r2SCAN-D4//ωB97X-D3(BJ) run on the gas-phase dissociative electron attachment e⁻ + SnMe(SiH3) → SnMe + SiH3⁻ (remark: not checked against measurements) finished: thermochemical threshold at 0 K = 0.78 eV
PBEsol run on single Rh adatom on Rh(111) with 25% of the surface-layer atoms replaced by Bi (remark: the added element's arrangement is assumed) finished: energy change on exchange with a surface atom = -1.599 eV